Simulation summary

* Ti₃Mo (Immm, orthorhombic): PET-OMAD-S (machine-learned potential) Hill-averaged shear modulus G_H 35.19 GPa, isotropic Young's modulus in the Voigt–Reuss–Hill (VRH) scheme 96.16 GPa, Poisson's ratio ν_H in the Hill approximation 0.366, longitudinal wave velocity of the polycrystalline aggregate 5.182 km/s, polycrystalline transverse sound velocity 2.379 km/s, θ_D from elastic constants 316.8 K [observed: Ti0.75Mo0.25 (alloy, bcc (β), Im-3m): Debye temperature = 320 K (calorimetric, low-temperature specific heat)]
* Ga₂SSe₂ (Imm2, orthorhombic): PET-OMat-S (machine-learned potential) Hill-averaged shear modulus G_H 19.90 GPa, isotropic Young's modulus in the Voigt–Reuss–Hill (VRH) scheme 47.32 GPa, Poisson's ratio ν_H in the Hill approximation 0.189, longitudinal wave velocity of the polycrystalline aggregate 3.470 km/s, polycrystalline transverse sound velocity 2.149 km/s, θ_D from elastic constants 240.0 K